- InGaZnO₄ (amorphous, low density, 5.53 g/cm³), In atom (with a share of the trapped electrons; neighbours O at 2.15, 2.21 and 2.26 Å; nearest metal Zn at 3.05 Å; 1.56 Å from the defect) at an O vacancy (charge 0; the missing O was bonded to 2 In and 1 Zn; nearest metals In at 1.6 Å, In at 1.9 Å, Zn at 3.4 Å, Zn at 3.4 Å and Zn at 3.5 Å): HSE06 on r²SCAN geometries (remark: such values missed their lab check, which had only other elements; a learned potential made the glass) C_Q(¹¹⁵In) -350 MHz, EFG asymmetry parameter η 0.29
- amorphous InGaZnO_x (In/Ga/Zn molar ratio 5/1/3), In atom (bonded to 5 O; 3.09 Å from the defect) at interstitial H (charge +1; as a hydroxyl; nearest metals Zn at 2.4 Å, In at 2.6 Å, Ga at 2.6 Å, In at 2.8 Å and In at 3.1 Å): LAK on r²SCAN geometries (remark: such values missed their lab check, which had only other elements; a learned potential made the glass) C_Q(¹¹⁵In) 213 MHz
- amorphous In-Zn-O with In:Zn = 1:1, In atom (bonded to 5 O; 3.26 Å from the defect) at interstitial H (charge -1; as a hydroxyl; nearest metals Zn at 2.5 Å, In at 2.6 Å, In at 2.7 Å, Zn at 2.8 Å and In at 2.8 Å): LAK on r²SCAN geometries (remark: such values missed their lab check, which had only other elements; a learned potential made the glass; it may ionize in a larger cell; metals trap two of the electrons, and in HSE06 such forms are almost never as stable as charge +1; includes a lasting rearrangement of the glass) C_Q(¹¹⁵In) 177 MHz
- amorphous InGaZnO_x (In/Ga/Zn molar ratio 5/1/6), In atom (bonded to 6 O; to 5 O without the defect; 3.67 Å from the defect) at interstitial H (charge -1; as H on metal; nearest metals In at 1.9 Å, In at 2.0 Å, In at 2.2 Å, Zn at 2.9 Å and In at 3.5 Å): r2SCAN (remark: such values missed their lab check, which had only other elements; a learned potential made the glass; usually not the lowest form at this charge; includes a lasting rearrangement of the glass) C_Q(¹¹⁵In) -129 MHz, EFG asymmetry parameter η 0.75